First-principles data

| Compound | Space group | Method | Remark | ΔE_mix vs. Fm-3m MgSe and Fm-3m MgTe [meV atom⁻¹] |
|---|---|---|---|---|
| Mg4Te3Se | Pm-3m | PBEsol | doubtful: the cell and its end members may not have kept one structure | 37.52 |